| formula | space group | functional | magnetic moment [μB per atom] |
|---|---|---|---|
| SrRu$_2$GaGe | Fdd2 | PBE | 0.00 |